Calculations on the gas-phase protolysis GaClF2 + HCl → GaCl2F + HF with ωB97X-D3(BJ) yield a distance between the newly bonded Ga and Cl atoms in the first product of 2.10 Å, a first-product Mayer bond order for the newly created Ga–Cl bond of 1.20, a first product's Hirshfeld charge on gallium of 0.62 e, a length of the newly formed H–F bond in the second product of 0.93 Å and a BO_Mayer(H–F) of the new bond in product 2 of 0.97.